DFT results

When HfSnO3 (space group R-3) (-3% biaxial strain in the (0001) plane) is calculated with optB88-vdW, the directionally averaged hole effective mass (harmonic mean) is 0.571 mₑ, the E_strain is 20.83 meV per atom and the mean in-plane stress σ∥ (positive = tensile) is -6.348 GPa.
When ordered In0.25Ga0.5Al0.25Sb (space group R3m) is calculated with r²SCAN (remark: doubtful: the gap is so narrow that the bands may be inverted), the directionally averaged hole effective mass (harmonic mean) is 0.066 mₑ.